Calculated properties

FeSb2, (010) film, about 10 Å thick, with Sn for the outermost Sb | WC | net magnetic moment: 0.52 μB per atom
CoCu2 [P-3m1], (0001) surface, 6.3 Å film | revPBE | net magnetic moment: 0.55 μB per atom
Mn2CoNi [P4/mmm], (110) surface, 8.1 Å film | DFT-PBEsol | net magnetic moment: 2.07 μB per atom
Fe₃CoPdNi [Amm2], (010) slab, 3.6 Å thick | AM05 | net magnetic moment: 1.93 μB per atom
RhCo [P-6m2], (11-20) surface, 7.9 Å film | vdW-DF-cx | net magnetic moment: 1.18 μB per atom
LaFeSi [P4/nmm], (100) surface, 4.0 Å film | DFT-PBEsol | net magnetic moment: 0.31 μB per atom
FeCo2Ni2, (100) film, about 11 Å thick (on the ordered crystal's own axes) | DFT-PBEsol | net magnetic moment: 1.48 μB per atom
V₂F₃Br₃, ultrathin sheet | HSE03 | net magnetic moment: 0.50 μB per atom
Fe₂CoNi [I4̄m2] | DFT-PBEsol | net magnetic moment: 1.85 μB per atom
TiNiSi-type MnCoSi | DFT (LDA) | net magnetic moment: 1.08 μB per atom
MnFePdSi [F4̄3m], (110) slab, 4.1 Å thick | DFT-r2SCAN | net magnetic moment: 1.54 μB per atom
MnZnTe₂, slab model of the (101̄0) surface, thickness ≈ 11 Å | PW91 | net magnetic moment: 1.19 μB per atom
NiCu₅, slab model of the (010) surface, about 11 Å thick, with iron in place of the outermost copper | DFT-PBEsol | net magnetic moment: 1.02 μB per atom
Li₂MnFeV₂O₈ [C2/m] | DFT-PBEsol | net magnetic moment: 0.64 μB per atom
alpha-Sr₂VO₄, (001) slab, 18.9 Å thick | r2SCAN+rVV10 | net magnetic moment: 0.14 μB per atom
chromium(III) tantalate [Cmmm], (100) slab, 9.7 Å thick | vdW-DF-C09 | net magnetic moment: 0.49 μB per atom
D019 Fe₃Ge | PW91 | net magnetic moment: 1.54 μB per atom [experiment: saturation moment per atom = 1.5 μB (hexagonal)]
MoCoSi [F-43m], (110) surface, 7.8 Å film | DFT-r2SCAN | net magnetic moment: 0.00 μB per atom
CrCl3 [C2/m], sheet, 1 layer | HSE03 | net magnetic moment: 0.75 μB per atom
L10 MnGa | DFT-PBE | net magnetic moment: 1.24 μB per atom
HfZrCrN₃ [I4mm], (110) slab, 9.0 Å thick | DFT-PBE | net magnetic moment: 0.48 μB per atom
HfVO₄ [Cmmm] | DFT-r2SCAN | net magnetic moment: 0.17 μB per atom
CoFe [Cmmm], (010) slab, 8.0 Å thick | DFT-PBEsol | net magnetic moment: 2.23 μB per atom
Sr₂HfRuO₆ [I4/m] | DFT-r2SCAN | net magnetic moment: 0.20 μB per atom